We ran r²SCAN+rVV10 on the Cl adatom at the S surface of suspended single-layer Janus 2H-WSSe (remark: not checked against measurements) and found that its binding energy of the free neutral atom to the sheet (positive if bound) is 0.86 eV. We ran hybrid DFT (HSE06) on an adatom of Cl on free-standing monolayer SnO (remark: not checked against measurements) and found that its binding energy of the free neutral atom to the sheet (positive if bound) is 1.84 eV.